Calculated properties

crystal  space group  system  method  remark  result
Pb4C3Ge  Amm2  -  rev-vdW-DF2  -  electronic DOS in a window of about ±0.2 eV centered on the Fermi energy 0.188 states/eV per atom
Na2TaNbP4  C2/m  -  GGA-PBE  -  electronic DOS in a window of about ±0.2 eV centered on the Fermi energy 0.348 states/eV per atom
Au4NCl  I-4m2  at 16 GPa  LAK  -  electronic DOS in a window of about ±0.2 eV centered on the Fermi energy 0.134 states/eV per atom
IrRu2NiAl4  Pmm2  -  GGA-PBE  -  electronic DOS in a window of about ±0.2 eV centered on the Fermi energy 0.213 states/eV per atom
AgGaSSe  -  nanosheet  PBE+D4  -  electronic DOS in a window of about ±0.2 eV centered on the Fermi energy 1.096 states/eV per atom
GaAlNP  Pmm2  -  GGA-PBE  doubtful  electronic DOS in a window of about ±0.2 eV centered on the Fermi energy 0.035 states/eV per atom
Co3Pd  P-6m2  -  WC  -  electronic DOS in a window of about ±0.2 eV centered on the Fermi energy 1.030 states/eV per atom; average Fermi velocity 2.902 10⁵ m/s; spin polarization near the Fermi level -69.66 %; largest single-site spin moment (m_max) 1.826 Bohr magnetons
Ni3Sn3In  Cm  -  GGA-PBE  -  electronic DOS in a window of about ±0.2 eV centered on the Fermi energy 0.504 states/eV per atom
TaSiC2  P3m1  -  WC  -  electronic DOS in a window of about ±0.2 eV centered on the Fermi energy 0.491 states/eV per atom; average Fermi velocity 3.309 10⁵ m/s
Ti2Nb2VN5  I4mm  +2% biaxial strain in the (100) plane  SCAN  -  electronic DOS in a window of about ±0.2 eV centered on the Fermi energy 0.499 states/eV per atom
WGe2  I4/mmm  at 4.5 GPa  GGA-PBEsol  -  electronic DOS in a window of about ±0.2 eV centered on the Fermi energy 0.270 states/eV per atom; average Fermi velocity 4.693 10⁵ m/s
CSi9  R3m  -  GGA-PBE  -  electronic DOS in a window of about ±0.2 eV centered on the Fermi energy 0.049 states/eV per atom
WReS2Te2  P-6m2  -  rev-vdW-DF2  -  electronic DOS in a window of about ±0.2 eV centered on the Fermi energy 0.323 states/eV per atom
Co2Pt2GeSi3  Pm  -  GGA-PBE  -  electronic DOS in a window of about ±0.2 eV centered on the Fermi energy 0.187 states/eV per atom
HfTaSi4  Amm2  on the lattice of TiTaSi4  GGA-PBE  -  electronic DOS in a window of about ±0.2 eV centered on the Fermi energy 0.408 states/eV per atom
Co3Pt3Ni2  R3m  -  r2SCAN meta-GGA  -  electronic DOS in a window of about ±0.2 eV centered on the Fermi energy 0.880 states/eV per atom; spin polarization near the Fermi level -63.43 %; largest single-site spin moment (m_max) 2.156 Bohr magnetons
PtPdSi2  Pmc21  +1.2% biaxial strain in the (010) plane  r2SCAN meta-GGA  -  electronic DOS in a window of about ±0.2 eV centered on the Fermi energy 0.235 states/eV per atom; strain energy 3.502 meV/atom; average in-plane stress (σxx + σyy)/2 (tensile > 0) 2.957 GPa
NbMo3C2N2  Pm  -0.8% biaxial strain in the (010) plane  BLYP  -  electronic DOS in a window of about ±0.2 eV centered on the Fermi energy 0.292 states/eV per atom; strain energy 3.073 meV/atom; average in-plane stress (σxx + σyy)/2 (tensile > 0) -5.557 GPa
GaAlSb2  C2/m  +2% biaxial strain in the (001) plane, other dimensions held  GGA-PBE  doubtful: the k-mesh, or the interpolation on it, may be too coarse  electronic DOS in a window of about ±0.2 eV centered on the Fermi energy 0.383 states/eV per atom; average Fermi velocity 8.758 10⁵ m/s
C15 CaPd2  Fd-3m  -  RPBE  -  electronic DOS in a window of about ±0.2 eV centered on the Fermi energy 0.554 states/eV per atom
GaAs  -  sheet  GGA-PBEsol  doubtful  electronic DOS in a window of about ±0.2 eV centered on the Fermi energy 0.066 states/eV per atom
ZrTiSe4  I-4m2  -  rSCAN  -  electronic DOS in a window of about ±0.2 eV centered on the Fermi energy 0.152 states/eV per atom
Co4HfZrSi4  C2/m  -1% biaxial strain in the (010) plane  GGA-PBEsol  -  electronic DOS in a window of about ±0.2 eV centered on the Fermi energy 0.521 states/eV per atom; strain energy 3.117 meV/atom; average in-plane stress (σxx + σyy)/2 (tensile > 0) -3.827 GPa
TaW4N5  P-6m2  -  GGA-PBE  -  electronic DOS in a window of about ±0.2 eV centered on the Fermi energy 0.450 states/eV per atom